Computed values

Formula & Space group & Method & Remark & Result \\
\hline
Pd$_5$AlSb & P4/mmm, #123 & DFT-r2SCAN & - & aluminum electric field gradient (V$_{zz}$) -0.32 ×10²¹ V/m²; asymmetry parameter of the electric field gradient at Al 0.00; modulus of the aluminum nuclear quadrupole coupling e²Qq/h 1.15 MHz; highest zero-field quadrupole resonance frequency of the Al nuclei 0.345 MHz; antimony electric field gradient (V$_{zz}$) -7.18 ×10²¹ V/m²; asymmetry parameter of the electric field gradient at Sb 0.00 \\
MnP3O9 & P212121 & r2SCAN+U & - & conduction-band effective mass 16.00 m₀ \\
MoFe$_6$Al$_5$ & Cmmm, #65 & DFT-r2SCAN & - & magnetic moment per atom 0.00 μB/atom \\
Pt$_9$In$_2$Sb & P4/mmm, #123 & DFT-r2SCAN & - & calculated SOC-corrected band gap 0.00 eV \\
HfTiMoCu & P4mm, #99 & DFT-r2SCAN & metallic, and in good metals electrons carry most of the heat & κ$_{el}$ at 300 K from the Wiedemann–Franz relation 24 W/mK; Pugh's ductility index (B/G) 3.13; longitudinal sound velocity 4.62 km/s; transverse acoustic velocity 2.18 km/s; mean sound velocity v$_m$ 2.46 km/s; characteristic Debye temperature Θ 288 K; minimal lattice thermal conductivity (k$_{min}$) 0.78 W/mK \\
RbNaTlSe$_2$ & C2/m, #12 & r2SCAN+rVV10 & - & enthalpy of formation -0.91 eV per atom \\
La$_2$Ni$_4$Cu$_5$ & Fmmm, #69 & DFT-r2SCAN & - & abs. cross section per particle volume (small sphere in water, 400–700 nm) 19 μm²/μm³; abs. cross section per particle volume (small sphere in water, 700–1350 nm) 4.7 μm²/μm³ \\
Ba$_5$Y$_8$Mn$_4$O$_{21}$ & I4/m, #87 & r2SCAN+U & - & manganese electric field gradient (V$_{zz}$) 4.49 ×10²¹ V/m²; asymmetry parameter of the electric field gradient at Mn 0.18; modulus of the manganese nuclear quadrupole coupling e²Qq/h 35.9 MHz; highest zero-field quadrupole resonance frequency of the Mn nuclei 10.7 MHz \\
Mg$_3$PdAl$_3$Sn$_2$ & P$\bar{6}$2m, #189 & DFT-r2SCAN & - & volume per atom 20.0 Å³/atom \\
Ra2CaOsO6 & Fm-3m & DFT-r2SCAN & - & N(E$_F$) 0.53 per eV per atom \\
CaBe2(PO4)2 & P21/c & DFT-r2SCAN & - & phosphorus 3p occupation number per atom 1.1; P 3p-band center vs. VBM (occupied states) -5.16 eV; oxygen 2p occupation number per atom 5.1; O 2p-band center vs. VBM (occupied states) -2.78 eV \\
Ca$_5$Ag$_2$N$_2$ & C2/m, #12 & r2SCAN+rVV10 & - & interband contribution to ε$_2$ at 3 eV 3.9; interband contribution to ε$_2$ at 5 eV 2.2 \\
C12H14AgF6N6P & C2/c & r2SCAN+rVV10 & - & nitrogen 2p occupation number per atom 3.3; N 2p-band center vs. VBM (occupied states) -4.97 eV; hydrogen 1s occupation number per atom 0.7; H 1s-band center vs. VBM (occupied states) -6.24 eV; fluorine 2p occupation number per atom 5.6; F 2p-band center vs. VBM (occupied states) -5.63 eV \\
PdRhIrO$_6$ & P$\bar{3}$1c, #163 & DFT-r2SCAN & - & calculated SOC-corrected band gap 0.00 eV \\
La$_2$Au$_3$InGa$_4$ & P$\bar{4}$m2, #115 & DFT-r2SCAN & - & enthalpy of formation -0.74 eV per atom \\
CuTe$_2$Se$_2$ & C2/c, #15 & r2SCAN+rVV10 & - & avg. Bader charge (Cu) 0.33 e; avg. Bader charge (Te) 0.29 e; avg. Bader charge (Se) -0.45 e \\